Simulation summary

ordered MgSn$_{0.5}$Ge$_{0.5}$O$_{3}$ (space group R3) / DFT (PBE) / average high-frequency dielectric constant 3.966 / polarization-averaged long-wavelength refractive index 1.991 / n$_{e}$ − n$_{o}$ 0.033
ZrNbN2 (space group P-6m2), O substituting for N, 1 in 18 / r2SCAN meta-GGA / substitutional energy -1.40 eV
GaSe, two-dimensional crystal / r2SCAN meta-GGA / electron affinity (EA) 3.44 eV
CdS, (11$\bar{2}$0) thin film, thickness ~8 Å, Se replacing the outermost S atoms / DFT (PBE) / calculated minimum direct band gap 1.783 eV
MnInAl (space group Fmmm), Ge substituting for Al, 25% Ge / DFT (PBEsol) / density of states within about 0.4 eV of the Fermi energy 0.646 states/eV per atom / spin polarization P close to the Fermi level -5.05 % / M$_{tot}$ per cell 6.582 μ_B / maximum site-projected spin moment 1.843 μ_B
ordered Sc$_{0.6}$Al$_{0.4}$N (space group C2/m), (110) facet, slab thickness = 11.6 Å / DFT (PBE) / electron affinity (EA) 3.95 eV
Pd3Ni (space group C2/c) / r2SCAN meta-GGA / net spin moment 0.50 Bohr magnetons per atom
ordered Hg$_{0.5}$Zn$_{0.5}$S$_{0.5}$Se$_{0.5}$ (space group R3m), (11$\bar{2}$0) facet, slab thickness = 12.2 Å / DFT (PBEsol) / calculated electronic band gap 0.93 eV